Simulation summary

Calculations on a neutral Sn-site vacancy in trigonal SnSi5C6 (space group P3m1) (48-atom supercell, elemental reference states) with PET-OMat-S (machine-learned potential) yield a formation energy of 3.6 eV.
With DFT-PBE, we obtain for orthorhombic CoFe(010) surface (space group Imma) (4.0 Å slab) a computed band gap of 0.0 eV. Experimentally, bulk CoFe (phase not stated) has a band gap of 0 eV (metallic, no gap).